{"formula": "Bi4Ta2O11", "sg": "P-1, #2", "case": "phosphorus on the oxygen site (P_O) (site 4 of 11), 1 out of 22", "xc": "HSE06 hybrid DFT", "calculated widest gap in the density of states around EF [eV]": 1.479, "calculated highest occupied to lowest unoccupied eigenvalue gap [eV]": 1.479, "net magnetic moment of the simulation cell (spin only) [μ_B]": 1, "max. atomic spin moment ms [μ_B]": 0.477}
{"formula": "TaS2", "sg": "R-3m, #166", "case": "zinc on the tantalum site (Zn_Ta), doped with 12.5% zinc", "xc": "HSE06+D3(BJ)", "remark": "doubtful", "DOS within ~0.4 eV of EF [states/eV per atom]": 0.278}
{"formula": "Si3C4", "sg": "Imm2, #44", "case": "nitrogen on the carbon site (N_C) (site 6 of 8), doped with 12.5% nitrogen", "xc": "DFT-LDA", "DOS within ~0.4 eV of EF [states/eV per atom]": 0.056}
{"formula": "Ca2MnI6", "sg": "P-31m, #162", "case": "2D slab, 2 ML", "xc": "DFT-LDA", "max. atomic spin moment ms [μ_B]": 4.290}